DFT results

Formula & Space group & Case & Theory & Theoretical energy band gap [eV] \\
\hline
Cs2NaScH6 & - & (110) thin film, about 9 Å thick, with F for the outermost H & HSEsol & 4.1 \\
Y4HfTiIr2Si4 & I-42m, tetragonal & - & DFT (r2SCAN) & 0.0 \\